Computed values

Formula  Space group  System  Theory  Remark  Result
Q³ α-cristobalite SiO2(101) surface (4.9 SiOH nm⁻²)  -  gain peak (mostly the antisymmetric C-H stretch of CH3 bonded to In) in the infrared difference spectrum (after less before, reacting groups only, field normal to the surface, 20 cm-1 line width) of the step Hf-O-H* + InMe3 → Hf-O-InMe2* + CH4 (earlier: HfCl4 binds at O-H and loses Cl as HCl, then H2O replaces the grafted group's Cl with OH, releasing HCl (three times)), 1.6 nm² cell  r2SCAN+rVV10  such values missed their lab check in r2SCAN+rVV10; the product may have lower forms  harmonic frequency ω 3130 cm-1
an extra Ir atom in amorphous Y2Si2O7  -  charge +3, Fermi level at mid-gap, mean over cells' lowest sites  r2SCAN+rVV10 on r2SCAN geometries  not checked against measurements; a learned potential made the glass; the glass settled further in some cells  dissolution energy relative to bulk Ir 4.73 eV; formation energy with μ_Ir set to the energy of an isolated Ir atom -2.85 eV
the gas-phase ion-pair formation e⁻ + Cr(CO)5(SMe2) → Cr(CO)5⁻ + Me2S⁺ + e⁻  -  -  PBE0-D3(BJ)//ωB97X-D3(BJ)  not checked against measurements  minimum energy thermochemically required for the reaction at 0 K 7.69 eV
H2O2 adsorbed on Rh(111) precovered with 3.0 CH2CHCH2 per nm²  -  1.01 nm² cell  optB88-vdW//rev-vdW-DF2  the same calculation in rev-vdW-DF2 missed its lab check on clean surfaces; an adsorbed state may be short-lived  adsorption energy penalty vs. the clean surface (positive = weaker binding) 0.02 eV
gallium nitride  P6_3mc  Cu replacing Ga at a screw-type threading dislocation with a c-type Burgers vector, Burgers vector [0001], line along [0001], lowest core structure found, one defect per 10.4 Å of line  HSE06 on r2SCAN geometries  not checked against measurements  equilibrium charge state q at the dislocation core for EF = E_VBM + Eg/2 1 e; lowest-formation-energy charge state in the bulk crystal, EF at midgap -1 e; Fermi level above the bulk VBM at which the defect at the core changes between charge states +1 and 0 1.81 eV; Fermi level above the bulk VBM at which the defect at the core changes between charge states 0 and -2 2.75 eV; +1/0 charge-state transition energy in the bulk crystal, away from the dislocation, referenced to the bulk valence band edge 0.30 eV; 0/-1 charge-state transition energy in the bulk crystal, away from the dislocation, referenced to the bulk valence band edge 0.99 eV
monoclinic hafnium oxide  -  lanthanum–aluminum complex (La_{Hf}–Al_{Hf}), charge -1, spin 1/2, about C1 symmetry, nucleus: La with 8 O at 2.23 to 3.26 Å, part of the defect, 2.47 Å from the atom with the most spin  DD-PBE0 on HSE06 geometries  this charge is never the stable one  Voronoi spin population of the atom 0.014 electrons
beta-Si3N4  P63/m  Ag on Si's site, charge +1, spin 2, about Cs symmetry, nucleus: Ag with 4 N at 2.02 to 2.05 Å, part of the defect, 2.03 Å from the atom with the most spin  PBEsol on HSE06 geometries  the ground state is unsure  Voronoi spin population of the atom 0.655 electrons
non-crystalline Ga-Zn oxide of metal composition Ga:Zn = 1:2  -  Ga atom (bonded to 4 O at 1.81 to 1.88 Å), defect-free, quenched sample 5  HSE06 on r2SCAN geometries  such values missed their lab check; a learned potential made the glass  nuclear quadrupole coupling constant C_Q of ⁷¹Ga -11.9 MHz
non-crystalline In-Ga oxide of metal composition In:Ga = 3:1  -  In atom (bonded to 6 O; to 5 O without the defect; 3.88 Å from the defect) at interstitial H (charge -1; as H on metal; nearest metals In at 1.8 Å, In at 2.3 Å, Ga at 2.4 Å, Ga at 2.6 Å and Ga at 2.9 Å)  LAK on r2SCAN geometries  such values missed their lab check, which had only other elements; a learned potential made the glass; it may ionize in a larger cell; usually not the lowest form at this charge; the sign means little, as η is near 1  ¹¹⁵In nuclear quadrupole coupling constant (C_Q) 189 MHz
gas-phase dissociative electron attachment e⁻ + P(SMe)3 → P(SMe)2 + SMe⁻  -  -  CCSD(T)//ωB97X-D3(BJ)  not checked against measurements  minimum energy thermochemically required for the reaction at 0 K 0.81 eV
amorphous HfO2 sandwiched between TiN(001) electrodes  -  O atom (bonded to 3 Hf at 2.01 to 2.20 Å; 3.1 Å from the defect's centre; 4.3 Å into the amorphous HfO2 from the electrode's outer plane) at interstitial N (2.2 Å into the amorphous HfO2 from the electrode's outer plane) in a stack  r2SCAN ΔSCF  atoms' shifts narrowly missed their lab check; one small model of the interface; the stack has a lower, rebuilt form; includes a wider rearrangement of the stack  O 1s core-level shift relative to the same atom in the defect-free structure -1.18 eV
V_O + 2H defect close to the orthorhombic HfO2(100)/amorphous SiO2 interface  -  0.7 Å into the orthorhombic HfO2 from interface 1  HSE06 hybrid DFT  one site in one model; a metastable level; this method missed its lab check  (+2/+1) charge transition level above the VBM of orthorhombic HfO2 5.05 eV; (+1/0) charge transition level above the VBM of orthorhombic HfO2 3.67 eV